Simulation summary

crystal  space group  system  method  result
Al15BN16  P3m1  -  DFT (r2SCAN)  magnetization M 0.00 μB per atom
CsGaTe2  C2/c  -  vdW-DF-cx  magnetization M 0.00 μB per atom
Be2Ge  Fm-3m  -  DFT (r2SCAN)  E_form 0.23 eV atom⁻¹
Er2GaHg3(10-12) surface  P3m1  differently terminated  DFT (r2SCAN)  surface energy per unit area 1.01 J/m^2
O4VW  P-1  -  HSEsol  maximum atomic magnetic moment μ_max 1.46 μB; spontaneous magnetization 0.00 T; energetic preference for ferromagnetism over the lowest-lying alternative ordering -4 meV per magnetic atom
As2HfLi2  P-3m1  -  r2SCAN+rVV10  elastic shear modulus 50 GPa; Young's modulus E 119 GPa
BeRu4SiTiW  R3m  temperature: 300  Boltzmann equation in PET-MAD, on a structure that the potential relaxed and DFT didn't  coherence fraction κ_C/κ_L at 300 K (MLIP, BTE) 1.19 %; fractional four-phonon scattering rate Γ_4/Γ_tot of heat-carrying phonons at 300 K from the Boltzmann transport equation (BTE) using an ML interatomic potential 2.7 %; phonon mean free path at 50% cumulative lattice thermal conductivity at 300 K (BTE, machine-learning potential) 39.8 nm; MLIP lattice thermal conductivity in the a direction at 300 K from the phonon BTE 12.86 W m⁻¹ K⁻¹; bb component of the lattice thermal conductivity tensor at 300 K (BTE with MLIP force constants) 12.86 W m⁻¹ K⁻¹; lattice thermal conductivity κ_L in the c direction at 300 K from the phonon BTE with a machine learning interatomic potential 9.84 W m⁻¹ K⁻¹
K4MgP14  P1  -  DFT (r2SCAN)  volume 27.9 Å3/atom
Ba2InO6Pb  Fm-3m  -  r2SCAN+rVV10  volume 15.2 Å3/atom
IrLaTe  Pnma  -  DFT (r2SCAN)  ρ 10.23 g/cm³; E_coh per atom 5.51 eV atom⁻¹; DOS at the Fermi level 0.181 per eV per atom
BaMgO6Pt2  P63/mcm  -  DFT (r2SCAN)  E_form -1.65 eV atom⁻¹
CdK2P2Zn  Pmm2  -  hybrid DFT (HSE06)  theoretical bandgap 1.18 eV